Calculated properties

ScAg₃As₂O₈ in C2/m was studied in PBEsol (remark: doubtful), where its hole effective mass (harmonic mean over directions) equals 2.972 m₀.